Compound & Symmetry & Method & Result \\
\hline
C$_{14}$H$_{19}$N & P-1 & r2SCAN+rVV10 & effective hole mass along a direction 9 degrees from the crystallographic b axis 5.0 m0; valence-band hole effective mass at an angle of 9° to the reciprocal axis c* 39 m0 \\
C$_{10}$H$_{14}$CuN$_4$O$_{12}$ & P-1 & r2SCAN+rVV10 & hole band mass in a direction inclined at 4° to [100] 17 m0 \\
InMgS$_4$Sc & Imma & r2SCAN meta-GGA & hole effective mass along the a axis 0.94 m0; hole mass parallel to the c-axis 1.1 m0; hole effective mass along b 1.1 m0 \\
CuLiPuSe$_3$ & Cmcm & r2SCAN meta-GGA & hole mass parallel to the c-axis 1.8 m0; hole effective mass along the a axis 6.9 m0 \\